At the transition-state theory on RPBE with PBEsol's prefactor level, a single Rh adatom at an Mn-substituted A-type step of Rh(111), with every second edge atom replaced by Mn (remark: the same calculation in r2SCAN+rVV10 missed its lab check on barriers; the adatom is metastable, as it's lower once it enters or rearranges the surface; the added element's arrangement is assumed) shows a jump rate per path parallel to the step at its foot, 25 °C of 1.5 s⁻¹, a jump rate per path parallel to the step at its foot, 100 °C of 500 s⁻¹, a jump rate per path parallel to the step at its foot, 250 °C of 390000 s⁻¹ and a jump rate per path parallel to the step at its foot, 400 °C of 1.6e+07 s⁻¹. At the transition-state theory on PBEsol with r2SCAN+rVV10's prefactor level, a single Ni adatom at a densely packed step edge of Mo(110) (remark: the same calculation in r2SCAN+rVV10 missed its lab check on barriers) shows a jump rate per path parallel to the step at its foot, 25 °C of 8200 s⁻¹, a jump rate per path parallel to the step at its foot, 100 °C of 450000 s⁻¹, a jump rate per path parallel to the step at its foot, 250 °C of 4.4e+07 s⁻¹ and a jump rate per path parallel to the step at its foot, 400 °C of 5.5e+08 s⁻¹. At the transition-state theory on r2SCAN+rVV10 level, a lone iridium adatom at a B step on Ir(111) whose edge has silver in every second site (remark: this method missed its lab check on barriers; the adatom is metastable, as it's lower once it enters or rearranges the surface; the added element's arrangement is assumed) shows a jump rate per path parallel to the step at its foot, 25 °C of 11 s⁻¹, a jump rate per path parallel to the step at its foot, 100 °C of 2000 s⁻¹, a jump rate per path parallel to the step at its foot, 250 °C of 730000 s⁻¹ and a jump rate per path parallel to the step at its foot, 400 °C of 2e+07 s⁻¹.